Simulation summary

Task: estimate the LDA result for the neutral Au vacancy (VAu) in NbAuAl (I4mm, no. 107) (relative to the pure elements, supercell of 27 atoms) (remark: doubtful: it includes the strain energy of another functional's geometry).
Answer: ΔE<sub>f</sub> 1.5 eV